Calculated properties

Calculations on an In atom (neighbours O at 2.09, 2.10, 2.11, 2.14, 2.19 and 2.63 Å; nearest metal In at 3.22 Å; 3.15 Å from the defect) at interstitial H (charge +1; as a hydroxyl; nearest metals Ga at 2.5 Å, In at 2.5 Å, In at 2.6 Å, In at 2.6 Å and In at 3.1 Å) in amorphous InGaO_x (In/Ga = 3/1) with DFT-r2SCAN (remark: not checked against measurements; a learned potential made the glass; without the cell's charged background, about 0.2 eV higher per unit of positive charge; with the core hole its sign may differ) yield an initial-state In 1s binding-energy shift (relative to its element's mean in the defect-free film) of -0.06 eV and an initial-state In 1s binding-energy shift (relative to the same atom without the defect) of 0.29 eV.
With DFT-r2SCAN, we obtain for an In atom (bonded to 6 O; 3.81 Å from the defect) at an O vacancy (charge +2; the missing O was bonded to 4 In; nearest metals In at 2.2 Å, In at 2.4 Å, In at 2.6 Å, In at 2.7 Å and In at 3.5 Å) in amorphous InGaO_x (In/Ga = 2/1) (remark: not checked against measurements; a learned potential made the glass; without the cell's charged background, about 0.2 eV higher per unit of positive charge; with the core hole its sign may differ) an initial-state In 1s binding-energy shift (relative to its element's mean in the defect-free film) of 0.04 eV and an initial-state In 1s binding-energy shift (relative to the same atom without the defect) of 0.25 eV.
Calculations on an In atom (with a share of the trapped electrons; neighbours O at 2.08, 2.26, 2.28, 2.37 and 2.38 Å; nearest metal Ga at 2.72 Å; 1.91 Å from the defect) at an O vacancy (charge 0; the missing O was bonded to 2 In and 2 Ga; nearest metals Ga at 1.8 Å, In at 1.9 Å, Ga at 2.4 Å, In at 2.6 Å and Ga at 3.4 Å) in low-density a-InGaZnO<sub>4</sub> (ρ = 5.53 g/cm³) with DFT-r2SCAN (remark: not checked against measurements; a learned potential made the glass; with the core hole its sign may differ) yield an initial-state In 1s binding-energy shift (relative to its element's mean in the defect-free film) of 0.10 eV and an initial-state In 1s binding-energy shift (relative to the same atom without the defect) of -0.04 eV.
Calculations on an In atom (bonded to 6 O; 3.66 Å from the defect) at an O vacancy (charge +2; the missing O was bonded to 2 In and 2 Zn; nearest metals Zn at 2.1 Å, In at 2.4 Å, Zn at 2.5 Å, In at 2.7 Å and In at 3.2 Å) in amorphous In-Zn oxide (In:Zn = 2:1) with DFT-r2SCAN (remark: not checked against measurements; a learned potential made the glass; without the cell's charged background, about 0.2 eV higher per unit of positive charge; with the core hole its sign may differ) yield an initial-state In 1s binding-energy shift (relative to its element's mean in the defect-free film) of 0.24 eV and an initial-state In 1s binding-energy shift (relative to the same atom without the defect) of 0.29 eV.
Calculations on an In atom (neighbours O at 2.12, 2.13, 2.15, 2.29, 2.29 and 2.31 Å; nearest metal Ga at 2.96 Å) in amorphous InGaO_x (In/Ga = 1/1) (pristine, quenched model 8) with DFT-r2SCAN (remark: not checked against measurements; a learned potential made the glass) yield an initial-state In 1s binding-energy shift (relative to its element's mean in the defect-free film) of 0.13 eV.
With DFT-r2SCAN, we obtain for an In atom (bonded to 5 O; 3.42 Å from the defect) at an O vacancy holding one H (charge +1; as H on metal; the missing O was bonded to 1 Ga and 3 Zn; nearest metals Zn at 2.0 Å, Zn at 2.2 Å, Ga at 2.3 Å, Zn at 2.7 Å and Zn at 3.3 Å) in amorphous In-Ga-Zn oxide (In:Ga:Zn = 2:1:2) (remark: not checked against measurements; a learned potential made the glass; without the cell's charged background, about 0.2 eV higher per unit of positive charge; with the core hole its sign may differ) an initial-state In 1s binding-energy shift (relative to its element's mean in the defect-free film) of 0.27 eV and an initial-state In 1s binding-energy shift (relative to the same atom without the defect) of 0.03 eV.
With DFT-r2SCAN, we obtain for an In atom (bonded to 6 O; 2.63 Å from the defect) at interstitial H (charge -1; as a hydroxyl; nearest metals Ga at 2.3 Å, Zn at 2.5 Å, In at 2.6 Å, In at 2.8 Å and Zn at 2.8 Å) in amorphous In-Ga-Zn oxide (In:Ga:Zn = 3:1:2) (remark: not checked against measurements; a learned potential made the glass; it may ionize in a larger cell; metals trap two of the electrons, and in HSE06 such forms are almost never as stable as charge +1; without the cell's charged background, about 0.2 eV higher per unit of positive charge; with the core hole its sign may differ) an initial-state In 1s binding-energy shift (relative to its element's mean in the defect-free film) of -0.10 eV and an initial-state In 1s binding-energy shift (relative to the same atom without the defect) of 0.04 eV.
Calculations on an In atom (bonded to 5 O; 3.93 Å from the defect) at interstitial H (charge -1; as H on metal; nearest metals Zn at 1.7 Å, Zn at 1.8 Å, In at 2.9 Å, Zn at 3.0 Å and Zn at 3.2 Å) in amorphous In-Zn oxide (In:Zn = 1:2) with DFT-r2SCAN (remark: not checked against measurements; a learned potential made the glass; usually not the lowest form at this charge; without the cell's charged background, about 0.2 eV higher per unit of positive charge; with the core hole its sign may differ) yield an initial-state In 1s binding-energy shift (relative to its element's mean in the defect-free film) of 0.01 eV and an initial-state In 1s binding-energy shift (relative to the same atom without the defect) of -0.23 eV.
Calculations on an In atom (bonded to 5 O; 3.78 Å from the defect) at interstitial H (charge +1; as a hydroxyl; nearest metals Zn at 2.3 Å, In at 2.4 Å, In at 2.4 Å, In at 2.6 Å and In at 3.7 Å) in amorphous InZnO_x (In/Zn = 5/1) with DFT-r2SCAN (remark: not checked against measurements; a learned potential made the glass; without the cell's charged background, about 0.2 eV higher per unit of positive charge; with the core hole its sign may differ) yield an initial-state In 1s binding-energy shift (relative to its element's mean in the defect-free film) of 0.18 eV and an initial-state In 1s binding-energy shift (relative to the same atom without the defect) of 0.15 eV.
With DFT-r2SCAN, we obtain for an In atom (bonded to 6 O; 3.81 Å from the defect) at interstitial H (charge -1; as H on metal; nearest metals In at 1.8 Å, Zn at 2.4 Å, Zn at 2.5 Å, In at 2.8 Å and Zn at 3.0 Å) in amorphous In-Ga-Zn-O (In:Ga:Zn = 2:1:3) (remark: not checked against measurements; a learned potential made the glass; usually not the lowest form at this charge; without the cell's charged background, about 0.2 eV higher per unit of positive charge; with the core hole its sign may differ) an initial-state In 1s binding-energy shift (relative to its element's mean in the defect-free film) of -0.03 eV and an initial-state In 1s binding-energy shift (relative to the same atom without the defect) of 0.11 eV.
Calculations on an In atom (bonded to 6 O; 2.49 Å from the defect) at an O vacancy (charge +2; the missing O was bonded to 2 In and 1 Ga; nearest metals Ga at 1.8 Å, In at 2.0 Å, In at 2.5 Å, In at 3.4 Å and Zn at 3.5 Å) in amorphous In-Ga-Zn-O (In:Ga:Zn = 3:1:1) with DFT-r2SCAN (remark: not checked against measurements; a learned potential made the glass; includes a lasting rearrangement of the glass; without the cell's charged background, about 0.2 eV higher per unit of positive charge; with the core hole its sign may differ) yield an initial-state In 1s binding-energy shift (relative to its element's mean in the defect-free film) of 0.35 eV and an initial-state In 1s binding-energy shift (relative to the same atom without the defect) of 0.04 eV.
Calculations on an In atom (bonded to 5 O; 3.64 Å from the defect) at an O vacancy (charge 0; the missing O was bonded to 2 Ga; nearest metals Ga at 1.7 Å, Ga at 1.7 Å, Zn at 2.7 Å, Ga at 2.9 Å and Zn at 3.1 Å) in amorphous In-Ga-Zn-O (In:Ga:Zn = 1:4:1) with DFT-r2SCAN (remark: not checked against measurements; a learned potential made the glass; with the core hole its sign may differ) yield an initial-state In 1s binding-energy shift (relative to its element's mean in the defect-free film) of -0.61 eV and an initial-state In 1s binding-energy shift (relative to the same atom without the defect) of -0.16 eV.
Calculations on an In atom (bonded to 5 O; 3.51 Å from the defect) at an O vacancy holding one H (charge -1; as H on metal; the missing O was bonded to 3 In and 1 Ga; nearest metals In at 1.8 Å, Ga at 1.9 Å, In at 2.4 Å, In at 2.8 Å and In at 3.4 Å) in amorphous In-Ga-Zn-O (In:Ga:Zn = 10:1:1) with DFT-r2SCAN (remark: not checked against measurements; a learned potential made the glass; it may ionize in a larger cell; metals trap two of the electrons, and in HSE06 such forms are almost never as stable as charge +1; without the cell's charged background, about 0.2 eV higher per unit of positive charge; with the core hole its sign may differ) yield an initial-state In 1s binding-energy shift (relative to its element's mean in the defect-free film) of -0.14 eV and an initial-state In 1s binding-energy shift (relative to the same atom without the defect) of -0.07 eV.
With DFT-r2SCAN, we obtain for an In atom (bonded to 5 O; 2.80 Å from the defect) at interstitial H (charge -1; as a hydroxyl; nearest metals In at 2.3 Å, In at 2.7 Å, In at 2.7 Å, In at 2.8 Å and In at 3.1 Å) in a-In<sub>2</sub>O<sub>3</sub> (remark: not checked against measurements; a learned potential made the glass; it may ionize in a larger cell; metals trap two of the electrons, and in HSE06 such forms are almost never as stable as charge +1; includes a lasting rearrangement of the glass; without the cell's charged background, about 0.2 eV higher per unit of positive charge; with the core hole its sign may differ) an initial-state In 1s binding-energy shift (relative to its element's mean in the defect-free film) of -0.04 eV and an initial-state In 1s binding-energy shift (relative to the same atom without the defect) of -0.36 eV.
Calculations on an In atom (bonded to 5 O; 2.64 Å from the defect) at an O vacancy holding one H (charge -1; as H on metal; the missing O was bonded to 3 In and 1 Ga; nearest metals In at 2.2 Å, In at 2.6 Å, Ga at 2.7 Å, In at 2.8 Å and In at 3.3 Å) in amorphous In-Ga-Zn oxide (In:Ga:Zn = 5:1:6) with DFT-r2SCAN (remark: not checked against measurements; a learned potential made the glass; it may ionize in a larger cell; metals trap two of the electrons, and in HSE06 such forms are almost never as stable as charge +1; without the cell's charged background, about 0.2 eV higher per unit of positive charge; with the core hole its sign may differ) yield an initial-state In 1s binding-energy shift (relative to its element's mean in the defect-free film) of 0.14 eV and an initial-state In 1s binding-energy shift (relative to the same atom without the defect) of 0.65 eV.
With DFT-r2SCAN, we obtain for an In atom (with a share of the trapped electrons; neighbours O at 2.14, 2.20, 2.31 and 2.34 Å; nearest metal Zn at 2.75 Å; 1.69 Å from the defect) at an O vacancy with one H 4.3 Å away (charge -1; as H on metal; the missing O was bonded to 2 In and 2 Zn; the metals nearest to the vacant site are In at 1.7 Å, Zn at 1.9 Å, Zn at 2.0 Å, Zn at 2.6 Å and Zn at 3.3 Å) in amorphous In-Ga-Zn-O (In:Ga:Zn = 1:1:2) (remark: not checked against measurements; a learned potential made the glass; it may ionize in a larger cell; metals trap two of the electrons, and in HSE06 such forms are almost never as stable as charge +1; includes a lasting rearrangement of the glass; without the cell's charged background, about 0.2 eV higher per unit of positive charge; with the core hole its sign may differ) an initial-state In 1s binding-energy shift (relative to its element's mean in the defect-free film) of 0.38 eV and an initial-state In 1s binding-energy shift (relative to the same atom without the defect) of 0.05 eV.